Q: What does transition-state theory on r2SCAN+rVV10 give for the reaction N-H* + RuO4 → N-RuO3(OH)* on amorphous Si3N4 with 4.3×10¹⁴ cm⁻² NH2 and 4.3×10¹⁴ cm⁻² NH (1.16 nm² supercell, gas pressure 10 Pa) (remark: this method missed its lab check on sticking probabilities; a lower path may exist; a spin crossing wasn't calculated; an electron probably moves on adsorption; its edge-sharing tetrahedra may be unusually reactive; its electronic state is in doubt; one patch of a glass that a learned potential made; the product can fall back, so it assumes a further step that takes 1 s; the slab has a lower form; with estimated vibrations)?
A: The log10 of the net rate per site in s⁻¹ at 150 °C, for this reaction in the absence of competing ones is -10.1, the log10 of the net rate per site in s⁻¹ at 250 °C, for this reaction in the absence of competing ones is -10.7, the log10 of the net rate per site in s⁻¹ at 350 °C, for this reaction in the absence of competing ones is -11.1 and the log10 of the net rate per site in s⁻¹ at 450 °C, for this reaction in the absence of competing ones is -11.3.

Q: What does transition-state theory on r2SCAN+rVV10 give for the reaction O-[C6H11]* + MoCl5 → O-MoCl4* + [C6H11]Cl at a full inhibitor layer of 3-hexyne (bound by hexyne + H* → C6H11*; 2.7 per nm²) on amorphous TiO2 with 4.1 OH per nm² (1.46 nm² cell, gas at 10 Pa) (remark: not checked against measurements; an unconfirmed saddle; one patch of a glass that a learned potential made; the separated products may be too high; with estimated vibrations)?
A: The log10 of the net rate per site in s⁻¹ at 250 °C, for this reaction in the absence of competing ones is -5.5, the log10 of the net rate per site in s⁻¹ at 400 °C, for this reaction in the absence of competing ones is -4.6 and the log10 of the net rate per site in s⁻¹ at 550 °C, for this reaction in the absence of competing ones is -4.0.

Q: What does transition-state theory on optB88-vdW//r2SCAN+rVV10 give for the reaction HfCp2Cl2 → C10H9Cl2Hf* + H* (by C-H scission; HfCp2Cl2 = dichlorobis(cyclopentadienyl)hafnium) at a full inhibitor layer of aniline (bound by aniline → C6H6N* + ½ H2; 1.9 per nm²) on clean Ru(0001) surface (1.57 nm² supercell, gas pressure 10 Pa) (remark: not checked against measurements; assumes that the H is carried off; with estimated vibrations)?
A: The log10 of the net rate per site in s⁻¹ at 150 °C, for this reaction in the absence of competing ones is 4.0, the log10 of the net rate per site in s⁻¹ at 250 °C, for this reaction in the absence of competing ones is 3.4 and the log10 of the net rate per site in s⁻¹ at 350 °C, for this reaction in the absence of competing ones is 2.7.

Task: estimate the transition-state theory on optB88-vdW//r2SCAN+rVV10 result for the reaction [C4H11NSi]H* + RuO4 → [C4H11NSi]ORuO2(OH)* at a full inhibitor layer of bis(dimethylamino)dimethylsilane (bound by SiMe2(NMe2)2 + H* → SiC4H12N* + C2H7N; 0.7 per nm²) on methylated amorphous SiO2 with 2.8 Si-CH3/nm² and 1.4 OH/nm² (model of SiOCH) (1.45 nm² supercell, gas pressure 10 Pa) (remark: not checked against measurements; one patch of a glass that a learned potential made; the product can fall back, so it assumes a further step that takes 1 s; the slab may have a lower form; with estimated vibrations).
Answer: log10 of the net rate per site in s⁻¹ at 150 °C, for this reaction in the absence of competing ones 1.5, log10 of the net rate per site in s⁻¹ at 250 °C, for this reaction in the absence of competing ones -1.2 and log10 of the net rate per site in s⁻¹ at 350 °C, for this reaction in the absence of competing ones -3.1

Task: estimate the transition-state theory on rev-vdW-DF2//r2SCAN+rVV10 result for the reaction [C4H10O3P]H* + HfCp2Me2 → [C4H10O3P]Hf(C5H5)2Me* + CH4 (HfCp2Me2 = bis(cyclopentadienyl)dimethylhafnium) at a full inhibitor layer of butylphosphonic acid (bound by BuPO3H2 → PC4H10O3* + ½ H2; 5.4 per nm²) on clean W(110) surface (1.48 nm² supercell, gas pressure 10 Pa) (remark: not checked against measurements; from a constrained structure, not a true saddle; the final products' energy is unknown; with estimated vibrations).
Answer: log10 of the net rate per site in s⁻¹ at 150 °C, for this reaction in the absence of competing ones -57.2, log10 of the net rate per site in s⁻¹ at 250 °C, for this reaction in the absence of competing ones -47.1 and log10 of the net rate per site in s⁻¹ at 350 °C, for this reaction in the absence of competing ones -40.1

Q: What does transition-state theory on rev-vdW-DF2//r2SCAN+rVV10 give for the reaction B2H6 → B2H5* + H* on Si0.5Ge0.5(100)-(2×1):Cl (1 Cl per dimer atom) (1.22 nm² supercell, gas pressure 10 Pa) (remark: this method missed its lab check on sticking probabilities; a lower path may exist; one random arrangement of the alloy; the product can fall back, so it assumes a further step that takes 1 s; with estimated vibrations)?
A: The log10 of the net rate per site in s⁻¹ at 150 °C, for this reaction in the absence of competing ones is -19.6, the log10 of the net rate per site in s⁻¹ at 250 °C, for this reaction in the absence of competing ones is -18.2, the log10 of the net rate per site in s⁻¹ at 350 °C, for this reaction in the absence of competing ones is -17.2 and the log10 of the net rate per site in s⁻¹ at 450 °C, for this reaction in the absence of competing ones is -16.5.

Task: estimate the transition-state theory on optB88-vdW//r2SCAN+rVV10 result for the reaction O-H* + HfCl4 → O-HfCl3* + HCl at a full inhibitor layer of bis(dimethylamino)dimethylsilane (bound by SiMe2(NMe2)2 + H* → SiC4H12N* + C2H7N; 1.7 per nm²), less one molecule per cell, on amorphous HfO2 with 6.7 OH per nm² (1.19 nm² cell, gas at 10 Pa) (remark: not checked against measurements; from a constrained structure, not a true saddle; one patch of a glass that a learned potential made; the true top may be higher; with estimated vibrations).
Answer: log10 of the net rate per site in s⁻¹ at 150 °C, for this reaction in the absence of competing ones 3.8, log10 of the net rate per site in s⁻¹ at 250 °C, for this reaction in the absence of competing ones 4.1 and log10 of the net rate per site in s⁻¹ at 350 °C, for this reaction in the absence of competing ones 4.1

Task: estimate the transition-state theory on r2SCAN+rVV10 result for the reaction [C2H5O]* + Ru(EtCp)(dmpd) → dmpd* + [C2H5O]Ru(EtCp) (Ru(EtCp)(dmpd) = (2,4-dimethylpentadienyl)(ethylcyclopentadienyl)ruthenium) at a full inhibitor layer of ethanol (bound by EtOH → C2H5O* + ½ H2; 6.7 per nm²), less one molecule per cell, on bare TiN(100) (1.78 nm² cell, gas at 10 Pa) (remark: not checked against measurements; from a constrained structure, not a true saddle; the final products' energy is unknown; with estimated vibrations).
Answer: log10 of the net rate per site in s⁻¹ at 150 °C, for this reaction in the absence of competing ones -58.7, log10 of the net rate per site in s⁻¹ at 250 °C, for this reaction in the absence of competing ones -47.8 and log10 of the net rate per site in s⁻¹ at 350 °C, for this reaction in the absence of competing ones -40.3